- amorphous 4:1:1 indium-gallium-zinc oxide, O atom (bonded to 4 In; 2.44 Å from the defect) at an O vacancy holding two H (charge 0; as two H on metals; the missing O was bonded to 3 In and 1 Ga; nearest metals In at 2.2 Å, In at 2.2 Å, In at 2.2 Å, Ga at 2.3 Å and In at 3.1 Å): LAK on r²SCAN geometries (remark: such values missed their lab check; a learned potential made the glass) ¹⁷O NMR quadrupolar coupling parameter C_Q 2.14 MHz
- amorphous InGaZnO4 quenched at 270 K/ps, O atom (bonded to 1 In and 3 Zn; 3.68 Å from the defect) at interstitial H (charge +1; as a hydroxyl; nearest metals In at 2.7 Å, Zn at 2.8 Å, In at 2.8 Å, In at 3.1 Å and In at 3.1 Å): HSE06 on r²SCAN geometries (remark: such values missed their lab check; a learned potential made the glass; includes a lasting rearrangement of the glass) ¹⁷O NMR quadrupolar coupling parameter C_Q 1.16 MHz
- a-In2O3, O atom (bonded to 4 In; 3.23 Å from the defect) at an O vacancy (charge +2; the missing O was bonded to 3 In; nearest metals In at 2.2 Å, In at 2.6 Å, In at 2.7 Å, In at 3.4 Å and In at 3.7 Å): HSE06 on r²SCAN geometries (remark: such values missed their lab check; a learned potential made the glass; includes a lasting rearrangement of the glass; the sign means little, as η is near 1) ¹⁷O NMR quadrupolar coupling parameter C_Q 2.24 MHz
- amorphous In-Ga-Zn oxide (In:Ga:Zn = 2:1:1), O atom (bonded to 2 In and 1 Zn at 1.88 to 2.19 Å), defect-free, quenched sample 4: r²SCAN (remark: such values missed their lab check; a learned potential made the glass) ¹⁷O NMR quadrupolar coupling parameter C_Q 4.82 MHz, EFG asymmetry parameter η 0.47
- amorphous In-Zn oxide (In:Zn = 1:2), O atom (bonded to 2 In and 2 Zn; 3.34 Å from the defect) at an O vacancy (charge 0; the missing O was bonded to 2 In and 2 Zn; nearest metals In at 1.5 Å, Zn at 1.9 Å, In at 2.6 Å, Zn at 3.0 Å and Zn at 3.0 Å): LAK on r²SCAN geometries (remark: such values missed their lab check; a learned potential made the glass) ¹⁷O NMR quadrupolar coupling parameter C_Q 2.05 MHz
- amorphous 1:4:1 indium-gallium-zinc oxide, O atom (bonded to 3 Ga at 1.81 to 1.98 Å), defect-free, quenched sample 1: r²SCAN (remark: such values missed their lab check; a learned potential made the glass; the sign means little, as η is near 1) ¹⁷O NMR quadrupolar coupling parameter C_Q 4.16 MHz, EFG asymmetry parameter η 0.93
- a-Ga2O3, O atom (bonded to 3 Ga; 3.74 Å from the defect) at an O vacancy (charge +2; the missing O was bonded to 3 Ga; nearest metals Ga at 1.9 Å, Ga at 2.1 Å, Ga at 2.3 Å, Ga at 3.0 Å and Ga at 3.1 Å): r²SCAN (remark: such values missed their lab check; a learned potential made the glass; includes a lasting rearrangement of the glass) ¹⁷O NMR quadrupolar coupling parameter C_Q 5.29 MHz, EFG asymmetry parameter η 0.39
- amorphous 2:1:2 indium-gallium-zinc oxide, O atom (bonded to 2 In, 1 Ga and 1 Zn; 2.83 Å from the defect) at interstitial H (charge +1; as a hydroxyl; nearest metals In at 2.5 Å, Ga at 2.7 Å, In at 2.7 Å, In at 2.9 Å and Ga at 2.9 Å): LAK on r²SCAN geometries (remark: such values missed their lab check; a learned potential made the glass) ¹⁷O NMR quadrupolar coupling parameter C_Q -2.29 MHz
- a-GaZnO (Ga:Zn = 5:1), O atom (bonded to 3 Ga at 1.83 to 1.91 Å), defect-free, quenched sample 2: HSE06 on r²SCAN geometries (remark: such values missed their lab check; a learned potential made the glass) ¹⁷O NMR quadrupolar coupling parameter C_Q 6.04 MHz
- a-GaZnO (Ga:Zn = 1:2), O atom (bonded to 1 Ga and 2 Zn; 3.44 Å from the defect) at an O vacancy holding one H (charge -1; as H on metal; the missing O was bonded to 4 Zn; nearest metals Zn at 1.6 Å, Zn at 1.8 Å, Zn at 1.9 Å, Zn at 2.1 Å and Zn at 2.9 Å): LAK on r²SCAN geometries (remark: such values missed their lab check; a learned potential made the glass; it may ionize in a larger cell; metals trap two of the electrons, and in HSE06 such forms are almost never as stable as charge +1) ¹⁷O NMR quadrupolar coupling parameter C_Q 3.70 MHz
- amorphous 1:1:4 indium-gallium-zinc oxide, O atom (bonded to 4 Zn; 3.42 Å from the defect) at an O vacancy (charge +2; the missing O was bonded to 1 In, 1 Ga and 2 Zn; nearest metals Zn at 1.7 Å, Zn at 2.1 Å, Ga at 2.3 Å, In at 2.7 Å and Zn at 3.1 Å): r²SCAN (remark: such values missed their lab check; a learned potential made the glass) ¹⁷O NMR quadrupolar coupling parameter C_Q 2.53 MHz, EFG asymmetry parameter η 0.65
- amorphous Ga-Zn oxide (Ga:Zn = 1:1), O atom (bonded to 2 Ga and 2 Zn; 2.89 Å from the defect) at an O vacancy holding one H (charge -1; as H on metal; the missing O was bonded to 2 Ga and 2 Zn; nearest metals Zn at 1.9 Å, Ga at 2.1 Å, Ga at 2.1 Å, Zn at 2.2 Å and Zn at 3.2 Å): r²SCAN (remark: such values missed their lab check; a learned potential made the glass; metals trap two of the electrons, and in HSE06 such forms are almost never as stable as charge +1; the sign means little, as η is near 1) ¹⁷O NMR quadrupolar coupling parameter C_Q -3.25 MHz, EFG asymmetry parameter η 0.98
- a-InZnO (In:Zn = 1:3), O atom (bonded to 1 In and 3 Zn at 1.95 to 2.25 Å), defect-free, quenched sample 2: LAK on r²SCAN geometries (remark: such values missed their lab check; a learned potential made the glass) ¹⁷O NMR quadrupolar coupling parameter C_Q -1.16 MHz
- amorphous 4:2:3 indium-gallium-zinc oxide, O atom (bonded to 1 In, 1 Ga and 1 Zn; 3.53 Å from the defect) at an O vacancy (charge +2; the missing O was bonded to 2 In and 1 Ga; nearest metals In at 2.3 Å, In at 2.3 Å, Ga at 2.4 Å, Zn at 2.6 Å and Zn at 3.4 Å): LAK on r²SCAN geometries (remark: such values missed their lab check; a learned potential made the glass) ¹⁷O NMR quadrupolar coupling parameter C_Q 5.91 MHz
- amorphous In-Ga-Zn oxide (In:Ga:Zn = 5:1:6), O atom (bonded to 1 In and 3 Zn at 1.95 to 2.20 Å), defect-free, quenched sample 4: HSE06 on r²SCAN geometries (remark: such values missed their lab check; a learned potential made the glass) ¹⁷O NMR quadrupolar coupling parameter C_Q 4.10 MHz
- a-InGaO (In:Ga = 2:1), O atom (bonded to 3 In and 1 Ga; to 3 In without the defect; 2.58 Å from the defect) at interstitial H (charge -1; as H on metal; nearest metals In at 1.8 Å, In at 2.2 Å, Ga at 2.3 Å, In at 2.6 Å and Ga at 3.5 Å): LAK on r²SCAN geometries (remark: such values missed their lab check; a learned potential made the glass; usually not the lowest form at this charge) ¹⁷O NMR quadrupolar coupling parameter C_Q 2.86 MHz